[r2SCAN] holmium cobalt phosphide (HoCo5P3) [Pnma]: states at the Fermi level per eV per atom of its element (Ho 5d) = 0.19, states at the Fermi level per eV per atom of its element (Co 3d) = 0.29, states at the Fermi level per eV per atom of its element (P 3p) = 0.081
[r2SCAN] titanium tantalum aluminum carbide (TiTaAlC) [P6_3mc]: states at the Fermi level per eV per atom of its element (Ti 3d) = 0.62, states at the Fermi level per eV per atom of its element (Ta 5d) = 0.41, states at the Fermi level per eV per atom of its element (Al 3p) = 0.13, states at the Fermi level per eV per atom of its element (C 2p) = 0.039
[r2SCAN] TiRuIr6 [P4/mmm]: states at the Fermi level per eV per atom of its element (Ti 3d) = 0.63, states at the Fermi level per eV per atom of its element (Ru 4d) = 1.61, states at the Fermi level per eV per atom of its element (Ir 5d) = 0.61
[r2SCAN] SrScAu intermetallic [P4/nmm]: states at the Fermi level per eV per atom of its element (Sr 4d) = 1.01, states at the Fermi level per eV per atom of its element (Sc 3d) = 1.52, states at the Fermi level per eV per atom of its element (Au 5d) = 0.072
[r2SCAN] trigonal HoH3: states at the Fermi level per eV per atom of its element (Ho 5d) = 0.013, states at the Fermi level per eV per atom of its element (H 1s) = 0.003
[r2SCAN] SrSc2Pd3 [P4/mmm]: states at the Fermi level per eV per atom of its element (Sr 4d) = 0.69, states at the Fermi level per eV per atom of its element (Sc 3d) = 0.75, states at the Fermi level per eV per atom of its element (Pd 4d) = 0.13
[r2SCAN] La4AuIn12 intermetallic [Im-3m]: states at the Fermi level per eV per atom of its element (La 5d) = 0.56, states at the Fermi level per eV per atom of its element (La 4f) = 0.16, states at the Fermi level per eV per atom of its element (Au 5d) = 0.094, states at the Fermi level per eV per atom of its element (In 5s) = 0.090, states at the Fermi level per eV per atom of its element (In 5p) = 0.26
[r2SCAN] palladium platinum germanide (PdPtGe2) [Pmc2_1]: states at the Fermi level per eV per atom of its element (Pd 4d) = 0.17, states at the Fermi level per eV per atom of its element (Pt 5d) = 0.22, states at the Fermi level per eV per atom of its element (Ge 4s) = 0.079, states at the Fermi level per eV per atom of its element (Ge 4p) = 0.21
[r2SCAN] CrPd5Cu4 intermetallic [P4/mmm]: states at the Fermi level per eV per atom of its element (Cr 3d) = 1.25, states at the Fermi level per eV per atom of its element (Pd 4d) = 0.30, states at the Fermi level per eV per atom of its element (Cu 3d) = 0.17
[r2SCAN] CrMnFeGa [I-4m2]: states at the Fermi level per eV per atom of its element (Cr 3d) = 0.68, states at the Fermi level per eV per atom of its element (Mn 3d) = 0.69, states at the Fermi level per eV per atom of its element (Fe 3d) = 1.09, states at the Fermi level per eV per atom of its element (Ga 4s) = 0.055, states at the Fermi level per eV per atom of its element (Ga 4p) = 0.36
[r2SCAN] TiW4 [C2/m]: states at the Fermi level per eV per atom of its element (Ti 3d) = 0.85, states at the Fermi level per eV per atom of its element (W 5d) = 0.35
[r2SCAN] Y5In4Ga intermetallic [P4/mmm]: states at the Fermi level per eV per atom of its element (Y 4d) = 0.59, states at the Fermi level per eV per atom of its element (In 5s) = 0.053, states at the Fermi level per eV per atom of its element (In 5p) = 0.18, states at the Fermi level per eV per atom of its element (Ga 4s) = 0.080, states at the Fermi level per eV per atom of its element (Ga 4p) = 0.23
[r2SCAN] SrMgAu [Pnma]: states at the Fermi level per eV per atom of its element (Sr 4d) = 0.76, states at the Fermi level per eV per atom of its element (Au 5d) = 0.046
[r2SCAN] tungsten cobalt boride (W3Co20B6) [Fm-3m]: states at the Fermi level per eV per atom of its element (W 5d) = 0.65, states at the Fermi level per eV per atom of its element (Co 3d) = 0.93, states at the Fermi level per eV per atom of its element (B 2p) = 0.14
[r2SCAN] La3Rh2PdSn3 intermetallic [P-62m]: states at the Fermi level per eV per atom of its element (La 5d) = 0.54, states at the Fermi level per eV per atom of its element (La 4f) = 0.073, states at the Fermi level per eV per atom of its element (Rh 4d) = 0.43, states at the Fermi level per eV per atom of its element (Pd 4d) = 0.12, states at the Fermi level per eV per atom of its element (Sn 5s) = 0.019, states at the Fermi level per eV per atom of its element (Sn 5p) = 0.38
[r2SCAN] zirconium titanium gold germanide (ZrTiAu2Ge4) [P4mm]: states at the Fermi level per eV per atom of its element (Zr 4d) = 0.66, states at the Fermi level per eV per atom of its element (Ti 3d) = 1.03, states at the Fermi level per eV per atom of its element (Au 5d) = 0.13, states at the Fermi level per eV per atom of its element (Ge 4s) = 0.022, states at the Fermi level per eV per atom of its element (Ge 4p) = 0.24